First-principles data

DFT (PBE) gives Ir2Al9 [P21/c] a shortest Ir–X distance (X in the first shell) of 2.470 Å and a longest center-to-vertex distance in the Ir coordination polyhedron of 2.608 Å.